compound  space group  system  functional  E(+1/0) - E_VBM [eV]  E_CBM - E(+1/0) [eV]
C  Fd-3m, #227  F_{i} center  DD-RSH-CAM  3.80  1.77